Computed values

crystal; symmetry; case; functional; mean radial displacement of the defect's first coordination shell (positive outward) [Å]; displacement d_max of the most displaced host atom [Å]
Fr2CdSe2; Ibam; neutral Cd vacancy, 30-atom cell; r2SCAN; 0.121; 0.309